At the DFT (PBEsol) level, SnCs₄GeI₁₁Cl [Cm] shows a volume of 41.2 Å³ per atom. At the AM05+U level, the point defect Cu_Cd in alpha-CdSO₄ [Pmn2₁] (substituted fraction x = 1/4) shows a net spin moment of the cell of 1 μB and a largest spin moment on one atom of 0.776 μB. At the DFT (PBE) level, Ba₄Se₃S [Pm3̄m] shows a bulk modulus of 37 GPa. According to DFT (PBE), the point defect V_Bi⁰ (site 1 of 3) in a sheet of Bi₃SbTe₆ (20-atom host supercell) (remark: doubtful: the cell, or its vacuum, may be too small for this result) has a height between the outermost atoms of 8.154 Å, a mean outward shift of the defect site's first shell of neighbours of 0.260 Å and a largest shift of a host atom of 2.540 Å. At the PBE+D4 level, the (100) facet of CsRbO₂ (cesium rubidium oxide) [Imm2] (10.5 Å slab) shows an electron affinity of 1.11 eV. According to RPBE, Fe2CoPt2MnNi2 [C2/m] (remark: doubtful) has a net magnetic moment of 1.59 μB per atom. According to DFT (PBEsol), the pyrite-type CuSe₂(001) surface (12.1 Å slab) has a surface energy of 0.26 J/m². According to DFT (PBEsol), HfZrS₄ (hafnium zirconium sulfide) [P2₁/m] has a shortest distance between two atoms of 2.514 Å. At the DFT (PBEsol) level, the CsO₃Cl(100) surface [Pmn2₁] (16.4 Å slab) shows a calculated band gap of 5.22 eV. According to DFT (PBEsol), Si₂CGe [P3m1] has a density of states within about 0.4 eV of the Fermi level of 0.183 states/eV per atom. According to WC, the (100) facet of PtNiGe₂ (platinum nickel germanide) [Pmn2₁] (5.4 Å slab) (remark: doubtful: it includes the strain energy of another functional's geometry) has a surface energy of 1.61 J/m². According to PET-OMAD-S (machine-learned potential), GaCuAsCl [Cc] has a volume of 22.1 Å³ per atom. According to DFT (PBEsol), Ba₃CdO₄ (barium cadmium oxide) [Pm3̄m] has a calculated band gap of 0.00 eV. According to DFT (PBEsol), the intermetallic Al₂Cu(112̄0) surface [P3̄m1] (5.7 Å slab) has a work function of 4.46 eV. According to MACE-MPA-0 (machine-learned potential), PdPTe [Cm] (remark: doubtful: it relaxed to a cell whose proportions differ from the given one's by over 8%) has a formation energy of -0.14 eV per atom. According to DFT (PBEsol), the (11-20) surface of NaBiS2 [R-3m] (4.0 Å film) has a surface energy of 0.32 J/m².